Simulation summary

At the r2SCAN level, ordered Be2Al2CSe1.5S1.5 [Pmm2, #25] shows a total magnetic moment per atom of 0.00 μ_B/atom.
At the r²SCAN+U level, copper beryllium chromium oxide (CuBe2CrO4) [P-3m1, #164] shows a largest atom-resolved magnetic moment of 2.36 Bohr magnetons, a Js of 0.00 T and an energy gain of the FM state over the most stable alternative spin configuration of -95 meV per magnetic atom.
According to r²SCAN+U, calcium chromium oxide (CaCrO4) [I41/amd, #141] has a ρ_calc of 3.17 g/cm3 and a ΔE vs. competing phases of -159 meV per atom. When CaCrO4 (I41/amd) is measured, the density is 3.14 g/cm³ (chromatite).
According to Boltzmann equation in the hybrid HSE06, lithium niobium oxide (LiNbO2) [R3m, #160] (temperature: 300) has a directionally averaged HSE06 κL at 300 K of 17.7 W/mK, a smallest principal value of the HSE06 BTE lattice thermal conductivity tensor at 300 K of 5.63 W/mK, an anisotropy factor κ_lat(max)/κ_lat(min) at T = 300 K from the BTE with the HSE06 hybrid functional of 4.21, a mean relative phonon linewidth at 300 K (BTE, HSE06) of 2.55 % and a proportion of lattice thermal conductivity due to interband phonon tunnelling at 300 K (Boltzmann transport, HSE06) of 1.25 %.
At the r2SCAN level, PtCuAs [C2/m] shows a ρ_calc of 11.47 g/cm3, a ΔE vs. competing phases of 301 meV per atom, a cohesive energy of 4.23 eV/atom and a DOS at EF of 0.34 per eV per atom.
At the r2SCAN level, titanium tungsten silicide (TiW4Si3) [I4/mcm, #140] shows a pressure derivative of the highest zone-centre vibrational frequency of 2.60 cm⁻¹ per GPa, a Grüneisen parameter γ of the highest Γ-point mode of 1.30, a Raman pressure coefficient ∂ω/∂p (highest-frequency Raman line) of 2.96 cm⁻¹ per GPa, a γ_min for Γ-point modes with ω > 50 cm⁻¹ of 1.14, a B (hydrostatic compression) of 255 GPa and an ω_max(Γ) without LO-TO splitting of 508 cm-1.
At the r2SCAN level, terbium hafnium oxide (Tb2Hf2O7) [Fd-3m, #227] (remark: 4f moments left out) shows a total magnetic moment per atom of 0.00 μ_B/atom.
According to r2SCAN, KInOS [I212121, #24] has a volume per atom of 23.3 Å3/atom.
At the r2SCAN level, MnCo2Ga3 intermetallic [P4/mmm, #123] shows a second-largest principal plasma energy ħω_p as a fraction of the largest of 1, a solar absorptance αs (flat surface) of 46 %, a daylight transmittance at a film thickness of 10 nm of 29 %, a LSPR quality factor −ε′/ε″ (λ = 633 nm) of 0.00, a reflectivity R(λ = 633 nm) of 50 % and a variation of reflectance R with polarisation at 633 nm of 3 points.
According to r²SCAN+U, bismuth iron gallium oxide (Bi2FeGaO6) [R3, #146] has a modulus of rigidity (G) of 40 GPa and a Young's modulus of elasticity of 107 GPa.
At the HSE06 level, tin germanide (Sn5Ge) [Ccce, #68] shows a calculated minimum direct band gap of 0.55 eV.
At the r2SCAN level, NiGeO4 [P2/m, #10] (non-spin-polarized) shows a ρ_calc of 6.04 g/cm3 and a cohesive energy of 4.59 eV/atom.
At the r2SCAN level, the (10-11) surface of BaMg4SnBi2 intermetallic [R-3m, #166] shows a γ_surf of 0.57 J m-2.
According to r²SCAN+rVV10, hafnium tin oxide (HfSnO3) [R3m, #160] has a volume per atom of 14.2 Å3/atom.
According to r2SCAN, ordered CsSn0.5Ge0.5 [I-4c2, #120] has a ρ_calc of 4.38 g/cm3, a ΔE vs. competing phases of 18 meV per atom and a cohesive energy of 2.47 eV/atom.
According to HSE06, calcium gallium oxide (CaGa2O4) [Pna21, #33] has an assured electron density-of-states effective mass (HSE06) of 0.38 m_0 and a minimum vertical separation between the two lowest conduction bands near the CBM (HSE06, up to 5 eV) of 1.76 eV.
According to PBEsol, magnesium niobium oxide (MgNb6O16) [P1, #1] has a ρ_calc of 5.17 g/cm3 and a ΔE vs. competing phases of 41 meV per atom.
At the vdW-DF3-opt2 level, titanium telluride (TiTe3) [P21/m, #11] shows a calculated VBM–CBM gap of 0.00 eV.
At the r2SCAN level, Cs4Pr2Se3S4 [P2, #3] shows a volume per atom of 33.8 Å3/atom.
At the r²SCAN, with independent particles level, titanium molybdenum nitride (TiMo3N4) [Fmm2, #42] (gap: HSE06, wavelength: 365, period: 100, width: 27, height: 150) shows a thin-film refractive index (n) at λ = 365 nm of 4.01 and a 365 nm k value of the film of 2.43.
At the r2SCAN level, Ni2Pd5 intermetallic [I4/mmm, #139] shows a largest atom-resolved magnetic moment of 0.91 Bohr magnetons, a Js of 0.39 T, an unsigned degree of spin polarisation at EF of 64 % and an energy gain of the FM state over the most stable alternative spin configuration of 11 meV per magnetic atom.
According to r2SCAN, lithium hafnium nitride (LiHf3N4) [Pm-3m, #221] has a width of the transparency window above the lowest plasmon of 0.75 eV, an energy width of the hyperbolic regime of 0.00 eV, a CIE 1976 a,b chroma of 28, a CIE L* of 34, a CIELAB red–green component of -1 and a CIE b* of -28.
According to r²SCAN+rVV10, InTeSe [P21/c] has a calculated VBM–CBM gap of 1.03 eV.
According to r²SCAN+rVV10, TmMgAgSb2 [P3m1] (remark: 4f moments left out) has a total magnetic moment per atom of 0.00 μ_B/atom.
According to r²SCAN, from the optical spectrum, tin tantalum selenide (SnTaSe2) [P63/mmc, #194] has a plasma frequency of the conduction electrons of 4.15 eV.
At the r²SCAN, with HSE06's ε∞ level, yttrium manganese niobium oxide (YMnNbO6) [Cm, #8] shows an εs of 18.6.
According to r2SCAN, lanthanum rhodium oxide (La3RhO7) [Cmcm, #63] has a ρ_calc of 6.64 g/cm3, a ΔE vs. competing phases of 23 meV per atom and a cohesive energy of 6.19 eV/atom.
At the Boltzmann equation in r²SCAN+rVV10 level, MgGeN2 [Pca21] shows a fractional contribution of intermode tunnelling to κph at T = 300 K from the phonon Boltzmann equation in r2SCAN of 0.87 %, a ratio of maximum to minimum directional lattice thermal conductivity at 300 K from the Boltzmann transport equation with the r2SCAN functional of 1.09, a minimum over directions of the lattice thermal conductivity (LTC) at 300 K using r²SCAN with a dispersion correction of 45.2 W/mK, a ⟨Γ/ω⟩ (phonon BTE, r2SCAN, 300 K) of 0.39 % and a BTE-calculated mean phonon thermal conductivity κph at 300 K using the r²SCAN functional of 47.83 W/mK.
At the r²SCAN+rVV10 level, Ca2(O2)F2 [C2/m] shows a formation energy from the elements of -3.25 eV/atom.
At the phonons at Γ and the response to a field (r²SCAN) level, BaMg2Bi2 [P-3m1] (temperature: 900, bands: hse06, carriers: holes, doping: 19) shows a static dielectric constant used in AMSET of 16.4 and an effective POP energy of 18 meV.
At the r²SCAN+rVV10 level, the (001) surface of K2NaTeSe2Cl [Amm2] (remark: may be polar) shows a γ_surf of 0.38 J m-2.
According to r2SCAN, Rb2TiIr2WO12 [Cm, #8] has a volume per atom of 14.7 Å3/atom.